DFT results

According to r2SCAN+DMFT at 600 K with J = 1 eV and a fixed double counting, paramagnetic, with an assumed rate for phonons, intermetallic VMnGa₅ (space group Cmmm) (j: 1.0, double counting: fixed, bands: r2scan, kelvin: 600) has a DMFT-calculated dc resistivity in the PM phase at 600 K of 178 μΩ·cm and a paramagnetic DMFT Seebeck coefficient at 600 K of 7 μV K⁻¹.

According to r2SCAN+DMFT at 600 K with J = 0.98 eV and a fixed double counting, paramagnetic, with an assumed rate for phonons, the manganese iron germanide MnFeGe (space group P-3m1) (j: 0.98, double counting: fixed, bands: r2scan, kelvin: 600) has a DMFT-calculated dc resistivity in the PM phase at 600 K of 187 μΩ·cm and a paramagnetic DMFT Seebeck coefficient at 600 K of -17 μV K⁻¹.

At the r2SCAN+DMFT at 600 K with J = 0.64 eV and a fixed double counting, paramagnetic, with an assumed rate for phonons level, intermetallic MnCoGa (space group I4mm) (j: 0.64, double counting: fixed, bands: r2scan, kelvin: 600) shows a DMFT-calculated dc resistivity in the PM phase at 600 K of 143 μΩ·cm and a paramagnetic DMFT Seebeck coefficient at 600 K of -9 μV K⁻¹.

At the r2SCAN+DMFT at 600 K with J = 0.2 eV and a fixed double counting, paramagnetic, with an assumed rate for phonons level, Heusler Co₂VAl (j: 0.2, double counting: fixed, bands: r2scan, kelvin: 600) (remark: with mostly assumed scattering) shows a DMFT-calculated dc resistivity in the PM phase at 600 K of 87 μΩ·cm and a paramagnetic DMFT Seebeck coefficient at 600 K of -27 μV K⁻¹.

According to r2SCAN+DMFT at 600 K with no U on the anions, paramagnetic, with an assumed rate for phonons, the actinium vanadium oxide AcVO₃ (space group Pm-3m) (double counting: following, bands: r2scan, kelvin: 600) has a DMFT-calculated dc resistivity in the PM phase at 600 K of 182 μΩ·cm.

At the r2SCAN+DMFT at 600 K with J = 0.9 eV and a fixed double counting, paramagnetic, with an assumed rate for phonons level, intermetallic Mn₃Fe (space group Immm) (j: 0.9, double counting: fixed, bands: r2scan, kelvin: 600) shows a DMFT-calculated dc resistivity in the PM phase at 600 K of 113 μΩ·cm and a paramagnetic DMFT Seebeck coefficient at 600 K of 1 μV K⁻¹.

At the r2SCAN+DMFT at 600 K with J = 0.85 eV and a fixed double counting, paramagnetic, with an assumed rate for phonons level, intermetallic Mn₆RuRh (space group P4/mmm) (j: 0.85, double counting: fixed, bands: r2scan, kelvin: 600) shows a DMFT-calculated dc resistivity in the PM phase at 600 K of 120 μΩ·cm and a paramagnetic DMFT Seebeck coefficient at 600 K of -4 μV K⁻¹.

According to r2SCAN+DMFT at 600 K with J = 0.2 eV and a fixed double counting, paramagnetic, with an assumed rate for phonons, MnCo4Ga5 (space group P4/mmm) (j: 0.2, double counting: fixed, bands: r2scan, kelvin: 600) (remark: with mostly assumed scattering) has a DMFT-calculated dc resistivity in the PM phase at 600 K of 66 μΩ·cm.

At the r2SCAN+DMFT at 600 K, paramagnetic, with an assumed rate for phonons level, CsCl-type MnZn (double counting: following, bands: r2scan, kelvin: 600) shows a DMFT-calculated dc resistivity in the PM phase at 600 K of 236 μΩ·cm and a paramagnetic DMFT Seebeck coefficient at 600 K of 9 μV K⁻¹.

At the PBEsol+DMFT at 600 K, paramagnetic, with an assumed rate for phonons level, cubic perovskite strontium chromite (double counting: following, bands: pbesol, kelvin: 600) shows a DMFT-calculated dc resistivity in the PM phase at 600 K of 220 μΩ·cm and a paramagnetic DMFT Seebeck coefficient at 600 K of 32 μV K⁻¹.

At the r2SCAN+DMFT at 600 K with a fixed double counting, paramagnetic, with an assumed rate for phonons level, the iron aluminum germanide Fe₃Al₂Ge (space group P-3m1) (double counting: fixed, bands: r2scan, kelvin: 600) (remark: with mostly assumed scattering) shows a DMFT-calculated dc resistivity in the PM phase at 600 K of 39 μΩ·cm and a paramagnetic DMFT Seebeck coefficient at 600 K of -41 μV K⁻¹.

According to r2SCAN+DMFT at 600 K with J = 0.6 eV and a fixed double counting, paramagnetic, with an assumed rate for phonons, intermetallic Fe₂Co₃Ga (space group P-3m1) (j: 0.6, double counting: fixed, bands: r2scan, kelvin: 600) has a DMFT-calculated dc resistivity in the PM phase at 600 K of 122 μΩ·cm and a paramagnetic DMFT Seebeck coefficient at 600 K of -14.5 μV K⁻¹.

At the r2SCAN+DMFT at 600 K with J = 0.97 eV and a fixed double counting, paramagnetic, with an assumed rate for phonons level, intermetallic Nb₂Mn₃Co (space group P6₃/mmc) (j: 0.97, double counting: fixed, bands: r2scan, kelvin: 600) shows a DMFT-calculated dc resistivity in the PM phase at 600 K of 103 μΩ·cm.

According to r2SCAN+DMFT at 600 K with J = 0.4 eV and a fixed double counting, paramagnetic, with an assumed rate for phonons, intermetallic Mn₂Pd₃ (space group I4/mmm) (j: 0.4, double counting: fixed, bands: r2scan, kelvin: 600) has a DMFT-calculated dc resistivity in the PM phase at 600 K of 118 μΩ·cm and a paramagnetic DMFT Seebeck coefficient at 600 K of -0.5 μV K⁻¹.

At the r2SCAN+DMFT at 600 K with J = 0.88 eV and a fixed double counting, paramagnetic, with an assumed rate for phonons level, MnCoAl2 (space group I4/mmm) (j: 0.88, double counting: fixed, bands: r2scan, kelvin: 600) shows a DMFT-calculated dc resistivity in the PM phase at 600 K of 117 μΩ·cm and a paramagnetic DMFT Seebeck coefficient at 600 K of -8 μV K⁻¹.

According to r2SCAN+DMFT at 600 K with J = 0.6 eV and a fixed double counting, paramagnetic, with an assumed rate for phonons, intermetallic Mn₆Co₅Ga (space group Cmmm) (j: 0.6, double counting: fixed, bands: r2scan, kelvin: 600) has a DMFT-calculated dc resistivity in the PM phase at 600 K of 109 μΩ·cm and a paramagnetic DMFT Seebeck coefficient at 600 K of -3 μV K⁻¹.